DFT results

RPBE//r2SCAN+rVV10 run on β-Si3N4(0001) with 6.0 NH2 and 6.0 NH per nm², reaction N-H* + GaMe3 → N-GaMe2* + CH4 (first ligand exchange), 1.50 nm² cell (remark: r2SCAN+rVV10 missed its lab check on barriers) finished: Ea from the adsorbed state = 1.37 eV, energy of the transition state above the separated reactants = 1.28 eV, ΔE‡_rev (adsorbed products) = 1.61 eV
PBE0-D3(BJ)//ωB97X-D3(BJ) run on gaseous WOBr4, name: tetrabromooxotungsten (remark: not checked against measurements) finished: ionisation energy (vertical) = 9.70 eV, adiabatic ionisation energy to the rearranged cation = 9.25 eV, vertical electron affinity = 3.54 eV, AEA = 3.71 eV, vertical detachment energy (VDE) of the anion = 3.84 eV
r²SCAN run on IGZO (P2/m), vacancy-N pair (VO–NO), with its cations ordered, on the O site with 2 Ga + 2 Zn neighbours at a mean 2.03 Å and the O site with 3 In + 1 Zn neighbours at a mean 2.12 Å, net spin 1 μB at charge +2 and 0 μB at charge +1, in a metastable form at charge +1 (remark: the pair isn't bound at some charges; this method missed its lab check) finished: trap level Et − Ev (+/2+) = 0.61 eV, trap depth Ec − Et (+/2+) = 1.19 eV
r2SCAN ΔSCF on r2SCAN+rVV10 geometries run on adsorbate-free W (110) facet, surface W atom (bonded to 10 W, and to Si of the adsorbate; 0.1 Å above the adsorbate-free surface's top heavy atom) beside reacted SiH2I2 (split into SiH2 (on W) and 2 × I (on W)), coverage 0.88 per nm² (remark: its lab check passed, but had no case like this; other products may be lower) finished: binding energy Eb of the tungsten 4f7/2 level with respect to the Fermi energy after calibration to one experimental line = 31.16 eV, W 4f7/2 core-level shift with respect to the substrate line = -0.23 eV, initial-state part of BE(W 4f7/2) − BE(substrate W 4f7/2) = -0.07 eV, final-state component of the W 4f7/2 CLS (referenced to the substrate line) = -0.16 eV
a mean-field microkinetic model on rev-vdW-DF2 (worse than guessing on published processes) run on three-step thermal ALD of Mo on the Mo(110) surface with sequential Mo(C₆H₆)(CO)₃, O₂ and NH₃ exposures, doses: 10 Pa for 2 s then 100 Pa for 10 s then 100 Pa for 10 s, with 5 s purges (remark: this model missed its lab check; the model has no sink for the precursor's carbon, so any that stays limits growth; saturation is unsure, as dense layers rebuild the surface; no growth of Mo, with solid MoO2 favoured; that may be false, as this functional puts deposition too far uphill; the lack of growth may be false, as a ligand can't leave in the model; a gap in growth may be false, as a full layer can jam in the model) finished: net Mo GPC at 300 °C = 0.00 atoms/nm²
optB88-vdW//rev-vdW-DF2 run on splitting of surface-bound HF into fluorine and hydrogen adatoms on the (0001) face of ruthenium precovered with 9.8 oxygen atoms per square nanometer, 1.02 nm² cell (remark: not checked against measurements) finished: ΔE of reaction with adsorbates at infinite separation = 0.24 eV
rev-vdW-DF2 run on Br substituting for one Si atom in the outermost atomic layer of Si-terminated NbSi₂(101̄2), Br relaxes off the site (remark: this method missed its lab check on pure metals) finished: substitution energy of Br for Si (Br referenced to gas-phase HBr minus ½ H₂, Si to solid Si) = -1.16 eV, energy change on moving the impurity to this site from an equivalent site 4.1 Å below the surface = -3.83 eV
HSE06 on r2SCAN+rVV10 geometries run on zinc blende Al₀.₆₇Sc₀.₃₃N doped with 8.33% In on the cation sites, stress-free, one quasi-random Al28Sc16In4N48 cell (remark: this method missed its lab check) finished: computed band gap Eg (counting any defect levels) = 3.99 eV
PBE0-D3(BJ)//ωB97X-D3(BJ) run on formation of Pt(CH₂CHCH₂)₂(SiH₃)₂ from Pt(CH₂CHCH₂)₂ and Si₂H₆ by gas-phase oxidative addition (remark: the same calculation in ωB97M-V missed its lab check on transition metals' reaction enthalpies) finished: ΔrH(298 K) = -72.6 kJ/mol
HSE06-D3(BJ)//r2SCAN+rVV10 run on (0001)-oriented α-Al₂O₃ with a hydroxylated surface containing 15.3 bridged OH groups/nm², etch step *Al + *OH + HF(g) + NH3(g) → *Al-F + H2O(g) + NH3(g) (HF turning OH into H2O, with NH3 as the proton's relay), 1.37 nm² cell (remark: not checked against measurements; a surface atom is also pulled from its site) finished: ΔE_rxn (separated reactants → separated products) = 1.72 eV, reaction energy before product desorption, relative to the separated reactants = 0.15 eV
PBEsol on HSE06 geometries run on 4H-SiC with SiO₂ films on its polar faces, interstitial H (charge +1; 0.6 Å into the amorphous SiO2 from the interface at the Si face (0001) of 4H-SiC; nearest its centre are H at 0.0 Å, Si at 1.5 Å and H at 1.9 Å) in a stack (remark: atoms' shifts narrowly missed their lab check; one small model of the interface) finished: defect-induced initial-state O 1s core-level shift for one atom 2.8 Å from the defect center = 0.45 eV, defect-induced initial-state O 1s core-level shift for one atom 2.9 Å from the defect center = 0.37 eV, defect-induced initial-state O 1s core-level shift for one atom 3.0 Å from the defect center = 0.46 eV, average initial-state Si 2p BE shift due to the defect for 2 atoms 3.2 Å from its center = 0.31 eV, average initial-state Si 2p BE shift due to the defect for 2 atoms 3.3 Å from its center = 0.54 eV
HSE06 run on wurtzite-type GaN with lanthanum substituted on 4.17% of the cation sites, stress-free, one quasi-random Ga46La2N48 cell (remark: the same calculation in r2SCAN+rVV10 missed its lab check) finished: high-frequency relative permittivity ε∞ perpendicular to c = 5.26, out-of-plane optical dielectric constant (parallel to c) = 5.39
optB88-vdW//r2SCAN+rVV10 run on hydroxylated m-ZrO₂(1̄11) with 4.5 bridging OH/nm², tricarbonyl(1,3-cyclohexadiene)ruthenium adsorbed, 1.33 nm² cell (remark: not checked against measurements) finished: ΔE_ads for the molecularly adsorbed state (negative = stable) = -0.90 eV
RPBE//r2SCAN+rVV10 run on bare (111) face of copper, reaction toluidine → C7H8N* + H* (by N-H scission; toluidine = p-toluidine), 0.88 nm² cell (remark: not checked against measurements) finished: energy change from isolated reactants to adsorbed products, surface annealed = 1.42 eV
PBE0-D3(BJ)/SMD//B3LYP-D4 run on the aqueous cleavage of the Si-O bond of Si(OSiH3)2(OH)-OSiH3 (a cluster model of SiO2) by H3PO4 with H3O⁺, 3 further explicit waters, etchant at 1 mol/L, its parts already together, associative path (remark: this method missed its lab check) finished: reactant-complex free energy at 25 °C, referenced to the free reactants = 21.1 kJ/mol, Gibbs free energy of the first transition state (Si-O bond formation) relative to the separated reactants at 25 °C = 55.8 kJ/mol, ΔG of the first intermediate (adduct) vs. separated reactants at 25 °C = 46.9 kJ/mol, free energy of the hydrogen-transfer transition state TS2 with respect to the isolated reactants at 25 °C = 68.6 kJ/mol, free energy of intermediate 2 (an adduct) with respect to the isolated reactants at 25 °C = 66.1 kJ/mol, free energy of adduct intermediate IM3 with respect to the isolated reactants at 25 °C = 63.8 kJ/mol
r²SCAN run on amorphous Ga₂O₃ (a-Ga₂O₃), O atom (bonded to 3 Ga; 3.66 Å from the defect) at an O vacancy (charge 0; the missing O was bonded to 3 Ga; nearest metals Ga at 1.6 Å, Ga at 1.6 Å, Ga at 3.0 Å, Ga at 3.1 Å and Ga at 3.8 Å) (remark: such values missed their lab check; a learned potential made the glass) finished: oxygen-17 quadrupolar coupling C_Q = 4.00 MHz, asymmetry parameter of the nuclear quadrupole interaction = 0.79
LDA on r2SCAN+rVV10 geometries run on Y_Hf–V_O pair at the 180° domain wall lying in the (010) plane of the polar o-phase (Pca2₁) of HfO₂, with the tetragonal pattern kept and the polar layers in register, charge +1, defect at (0, 0, 0) and (-0.25, -0.25, -0.25) of the non-polar parent's cell, 3-fold O site, one defect per 53 Å² of wall (remark: not checked against measurements; uncorrected for its images' field, which can attract the wall; the defect changes its form as the wall passes) finished: absolute value of the defect energy difference between the two domains = 0.101 eV
CCSD(T)//ωB97X-D3(BJ) run on electron attachment to an isolated Ge(NH₂)₄ molecule with dissociation into neutral Ge(NH₂)₃ and the NH₂⁻ anion (remark: not checked against measurements) finished: thermochemical onset at 0 K = 3.14 eV
rev-vdW-DF2//r2SCAN+rVV10 run on MgCl2(10-14), reaction Mg* + 2 Cl* + Hacac(g) → Mg vacancy + MgCl(acac)(g) + HCl(g) at a top Mg atom (originally bonded to 5 Cl), 1.56 nm² cell (remark: r2SCAN+rVV10 missed its lab check on which materials etch) finished: overall energy of reaction per atom etched = 2.44 eV
ωB97M-V/SMD//B3LYP-D4 with 12 explicit outer waters run on C₇H₆N₂(aq), singlet, protonated at ring N; ligand, in any protonation state: benzimidazole finished: average total IAO charge on the outer-sphere water molecules = -0.07 e
r2SCAN with half a core hole run on non-crystalline In–Ga–Zn oxide with [In]:[Ga]:[Zn] = 1:1:4, O atom (neighbours Zn at 1.93 Å (which has 4 O), Zn at 1.94 Å (4 O), Zn at 1.97 Å (4 O), Zn at 2.08 Å (5 O)), defect-free, quenched sample 1, 1 eV broadening, energy scale calibrated to ZnO's measured peak (remark: such values missed their lab check; a learned potential made the glass) finished: onset energy of the oxygen K-edge NEXAFS spectrum at the 0.25 Mb level = 532.13 eV, centre of gravity of the oxygen K-edge X-ray absorption spectrum over 528–548 eV = 539.04 eV, O K-edge XAS peak position (1st of 4 peaks) = 535.7 eV, energy of the 2nd of 4 peaks in the O K-edge XANES = 538.7 eV, E_peak (O K-edge absorption, peak 3 of 4) = 544.7 eV, photon energy of the 4th of 4 absorption maxima at the oxygen K edge = 546.8 eV
r²SCAN run on bixbyite indium oxide (Ia3̄), O self-interstitial (Oᵢ), charge 0, C1 symmetry, local vibrational mode: the only one, mainly a stretch of O-O finished: fraction of the mode's kinetic energy on one O atom 1.49 Å from the defect O atom = 0.51, proportion of the vibrational mode's kinetic energy localised on the oxygen of the defect = 0.48, angular deviation from ⟨110⟩ of the motion of the oxygen atom in the defect = 18 °
r2SCAN+rVV10 run on Si(100)-(2×1):F with one F per dimer atom, etch step (*Si)CF3 + F2(g) → *SiF + CF4(g) (F2 breaking the last C-Si back bond; once the site has reacted with 2 F2; C in place of the reacting Si atom), 1.18 nm² cell (remark: may include the relief of strain in an etched pit) finished: Δμ per cell along the outward normal (final minus initial surface, any gaseous product removed) = 0.01 e Å
B2GP-PLYP-D3(BJ)//ωB97X-D3(BJ) run on dissociation of GeH₂I into GeHI and H in the gas phase (remark: not checked against measurements) finished: bond strength (BDE, 0 K) = 1.89 eV